Crystal, Symmetry, System, Theory, Calculated bandgap [eV]
WMo3Te8, Imm2, (010) in-plane biaxial strain of +1.5%, HSE, 1.04